Computed values

Mg3CdB8 in P6/mmm by vdW-DF-cx (remark: doubtful: it includes the strain energy of another functional's geometry) → E_f 0.02 eV per atom